When a slab model of the monoclinic HfO$_2$ (001) surface (P21/c, free-standing, 6 cation layers) (2×1 cell, bare, doped with 1 Ti for Hf per 53 Å² cell, dopants in the outermost cation layer) is calculated with r2SCAN+rVV10 (remark: not checked against measurements), the dopant formation energy with rutile TiO$_2$ as source and monoclinic HfO$_2$ as sink is -0.313 eV per Ti and the E$_{vac}$ offset change vs. undoped film (dopant-side face − far face) is 0.03 eV.
We ran one-shot HSE06 on r2SCAN+rVV10 orbitals and geometries on a slab model of the monoclinic ZrO$_2$ ($\bar{1}$11) surface (P21/c, free-standing, 6 cation layers) (bare, doped with 1 Ti for Zr per 44 Å² cell, dopants in the outermost cation layer) (remark: not checked against measurements) and found that its dopant formation energy with rutile TiO$_2$ as source and monoclinic ZrO$_2$ as sink is 0.221 eV per Ti.